DFT results

* single W atom adsorbed on Cu(110): transition-state theory on r2SCAN+rVV10 (remark: this method missed its lab check on barriers; the adatom is metastable, as it's lower once it enters or rearranges the surface; functionals disagree on its spin; the prefactor is assumed, and may be tenfold off; only a scale, as the barrier is under 3 kT) k_hop per path along the easiest direction (T = 250 °C) 3.3e+11 s⁻¹, k_hop per path along the easiest direction (T = 400 °C) 5.5e+11 s⁻¹